Compound	System	Functional	Remark	Result
amorphous SiOCN containing 11 atomic percent hydrogen (modeled as Si$_{40}$O$_{40}$N$_{18}$C$_{10}$H$_{14}$)	reaction Si-O + HCl → Si-Cl + H-O of one molecule with one Si-O bond, single representative site, bond length 1.66 Å, bond angle 120° at the leaving O, nearest neighbors 2 O, 1 N and 1 C for the attacked Si and 2 Si for the leaving O	PBE0-D3(BJ) on r2SCAN+rVV10 geometries	the glass is a bond-switching model	computed band gap at Γ of the host cell before the molecule is added 6.04 eV; computed E$_g$(Γ) of the cell in the reactant complex 6.02 eV; computed Γ-point band gap of the product supercell 6.16 eV
GeSe in non-crystalline form	reaction Ge-Ge + H2 → Ge-H + H-Ge of one molecule with one Ge-Ge bond, one typical bond, r = 2.55 Å, attacked Ge with CN_Se = 2 and CN_Ge = 2, leaving Ge with CN_Se = 3 and CN_Ge = 1, leaving-atom angles to the bond 105°/115°/132°	PBE0-D3(BJ) on r2SCAN+rVV10 geometries	a learned potential made the glass	computed band gap at Γ of the host cell before the molecule is added 1.97 eV; computed E$_g$(Γ) of the cell in the reactant complex 1.97 eV; computed Γ-point band gap of the product supercell 1.85 eV
Al$_3$O$_3$N in non-crystalline form	reaction Al-O + H2 → Al-H + H-O of one molecule with one Al-O bond, single bond of length 1.74 Å chosen for a low saddle-point energy, nearest neighbours 3 O and 1 N for the attacked Al and 3 Al for the leaving O, angles to the bond at the latter 117° and 126°	PBE0-D3(BJ) on r2SCAN+rVV10 geometries	a learned potential made the glass; the attacked bond doesn't fully break	computed transition-state band gap at Γ 5.66 eV; computed Γ-point band gap of the product supercell 5.44 eV
MgSiO$_3$ in non-crystalline form	reaction Mg-O + H2 → Mg-H + H-O of one molecule with one Mg-O bond, single 1.91 Å bond chosen for low E$_{TS}$, 5 O around the attacked Mg, 1 Si and 2 Mg around the leaving O, whose other bonds make 88° and 170° with this one	PBE0-D3(BJ) on r2SCAN+rVV10 geometries	a learned potential made the glass	computed band gap at Γ of the host cell before the molecule is added 6.18 eV; computed E$_g$(Γ) of the cell in the reactant complex 6.17 eV
CaMgSi$_2$O$_6$ in non-crystalline form	reaction Ca-O + NH3 → Ca-NH2 + H-O of one molecule with one Ca-O bond, a single representative Ca–O bond, 2.36 Å, whose attacked Ca has 6 O nearest neighbours and whose leaving O has 1 Si, 1 Mg and 1 Ca at angles of 104° and 129° to it	r2SCAN+rVV10	a learned potential made the glass; the attacked bond doesn't fully break	computed transition-state band gap at Γ 3.81 eV; computed Γ-point band gap of the product supercell 3.58 eV
Y$_2$O$_3$ in non-crystalline form	reaction Y-O + H2 → Y-H + H-O of one molecule with one Y-O bond, at one 2.28 Å Y–O bond chosen for a low-energy product, with the attacked Y bonded to 6 O and the leaving O bonded to 4 Y at 89°, 100° and 134° to the bond	PBE0-D3(BJ) on r2SCAN+rVV10 geometries	a learned potential made the glass	computed band gap at Γ of the host cell before the molecule is added 6.05 eV; computed E$_g$(Γ) of the cell in the reactant complex 6.21 eV
amorphous TiO2	reaction Ti-O + HBr → Ti-Br + H-O of one molecule with one Ti-O bond, at one 1.74 Å bond picked as typical, with the attacked Ti bonded to 6 O, and the leaving O to 2 Ti at an angle of 165° to the bond	r2SCAN+rVV10	a learned potential made the glass; the molecule splits at another bond first; the attacked bond doesn't fully break	computed Γ-point band gap of the product supercell 2.56 eV
amorphous HfSiO4	reaction Hf-O + HBr → Hf-Br + H-O of one molecule with one Hf-O bond, at one 1.95 Å bond picked for a low product, with the attacked Hf bonded to 6 O, and the leaving O to 2 Hf at an angle of 107° to the bond	PBE0-D3(BJ) on r2SCAN+rVV10 geometries	a learned potential made the glass; the molecule splits at another bond first; the attacked bond doesn't fully break	computed Γ-point band gap of the product supercell 5.90 eV
HfO$_2$ in non-crystalline form	reaction Hf-O + H2S → Hf-SH + H-O of one molecule with one Hf-O bond, attack on the Hf of an HfO7 unit at one 2.12 Å bond chosen for a low saddle point, leaving O shared by 3 Hf at 103° and 141° to that bond	PBE0-D3(BJ) on r2SCAN+rVV10 geometries	a learned potential made the glass; the attacked bond doesn't fully break; a higher saddle may lie on the way	computed transition-state band gap at Γ 6.05 eV
x = 1.75 composition of a-SiOₓ modeled by Si$_{40}$O$_{70}$	reaction Si-O + HBr → Si-Br + H-O of one molecule with one Si-O bond, a 1.63 Å bond chosen as representative, in a 147° Si–O–Si bridge, with 3 O and 1 Si on the attacked Si and 2 Si on the leaving O	PBE0-D3(BJ) on r2SCAN+rVV10 geometries	the glass is a bond-switching model	computed band gap at Γ of the host cell before the molecule is added 6.37 eV; computed E$_g$(Γ) of the cell in the reactant complex 6.39 eV
HfAl$_2$O$_5$ in non-crystalline form	reaction Al-O + H2 → Al-H + H-O of one molecule with one Al-O bond, one 1.73 Å bond screened for low product energy, nearest neighbours 4 O for the attacked Al and 3 Al for the leaving O, whose remaining bonds lie 116° and 125° from this one	PBE0-D3(BJ) on r2SCAN+rVV10 geometries	a learned potential made the glass; the attacked bond doesn't fully break	computed transition-state band gap at Γ 6.17 eV; computed Γ-point band gap of the product supercell 6.15 eV
amorphous SiOC (9 at.% C, no H, modeled as Si$_{42}$C$_{10}$O$_{64}$)	reaction Si-C + HCl → Si-Cl + H-C of one molecule with one Si-C bond, one 1.88 Å Si–C bond chosen for a low-energy product, attacked Si bonded to 3 O + 1 C, leaving C bonded to 4 Si, its other bonds at 108°, 110° and 128° to the reacting bond	PBE0-D3(BJ) on r2SCAN+rVV10 geometries	the glass is a bond-switching model	computed band gap at Γ of the host cell before the molecule is added 6.84 eV; computed E$_g$(Γ) of the cell in the reactant complex 6.84 eV; computed Γ-point band gap of the product supercell 6.80 eV
GeS$_2$ in non-crystalline form	reaction Ge-S + H2 → Ge-H + H-S of one molecule with one Ge-S bond, representative scissile bond of 2.22 Å, attacked Ge center 4-fold coordinated by S, departing S 2-fold by Ge with a bond angle of 106°	PBE0-D3(BJ) on r2SCAN+rVV10 geometries	a learned potential made the glass	computed band gap at Γ of the host cell before the molecule is added 3.00 eV; computed E$_g$(Γ) of the cell in the reactant complex 3.01 eV; computed transition-state band gap at Γ 3.05 eV; computed Γ-point band gap of the product supercell 3.06 eV
borophosphosilicate glass with three B and two P to 14 Si (modelled as Si28B6P4O75)	reaction P-O + HBr → P-Br + H-O of one molecule with one P-O bond, at one 1.56 Å bond picked for a low transition state, with the attacked P bonded to 4 O, and the leaving O to 1 B and 1 P at an angle of 110° to the bond	PBE0-D3(BJ) on r2SCAN+rVV10 geometries	the glass is a bond-switching model; the highest of 3 saddles; a higher saddle may lie on the way	computed transition-state band gap at Γ 6.66 eV
Hf$_2$Si$_2$O$_5$N$_2$ in non-crystalline form	reaction Si-O + HBr → Si-Br + H-O of one molecule with one Si-O bond, at one 1.6 Å bond picked for a low transition state and for a low product, with the attacked Si bonded to 3 O and 1 N, and the leaving O to 1 Si and 1 Hf at an angle of 137° to the bond	PBE0-D3(BJ) on r2SCAN+rVV10 geometries	a learned potential made the glass; the highest of 2 saddles; the attacked bond doesn't fully break	computed transition-state band gap at Γ 4.96 eV